HSE06 predicts that a (110) surface slab of calcium aluminum nitride Ca4Al2N (thickness t ≈ 8 Å (ordered-cell indices), Mg substitution at the outermost Ca sites) has an electronic DOS in a window of about ±0.2 eV centered on the Fermi energy of 0.355 states/eV per atom.

vdW-DF2 predicts that a (11-20) surface slab of platinum iron oxide PtFeO2 (thickness t ≈ 8 Å (ordered-cell indices), Co substitution at the outermost Fe sites) has an electronic DOS in a window of about ±0.2 eV centered on the Fermi energy of 0.853 states/eV per atom, a near-EF spin polarization of -30.31 % and a maximum atom-resolved spin moment of 1.885 μ_B.

HSE06 gives the (11-20) surface of Sc2SeSi in R-3m (7.6 Å thick film) an electronic DOS in a window of about ±0.2 eV centered on the Fermi energy of 0.139 states/eV per atom.

HSE06 predicts that the (11-20) surface of CHf2Se MAX phase (8.5 Å thick film) has an electronic DOS in a window of about ±0.2 eV centered on the Fermi energy of 0.415 states/eV per atom.

r2SCAN gives the (10-10) surface of Ti2AlN in P63/mmc (5.1 Å film) an electronic DOS in a window of about ±0.2 eV centered on the Fermi energy of 0.757 states/eV per atom.

r2SCAN predicts that the (110) surface of titanium niobium silicide TiNbSi4 in F222 (6.2 Å thick film) has an electronic DOS in a window of about ±0.2 eV centered on the Fermi energy of 0.574 states/eV per atom.

PBEsol predicts that the (100) surface of Sr-Mg-Ag-Sn compound SrMgAgSn2 in I-4m2 (6.9 Å thick film) has an electronic DOS in a window of about ±0.2 eV centered on the Fermi energy of 0.474 states/eV per atom.

HSE06 gives the (11-20) surface of Nb2Mo3 in R-3m (9.0 Å film) an electronic DOS in a window of about ±0.2 eV centered on the Fermi energy of 0.587 states/eV per atom.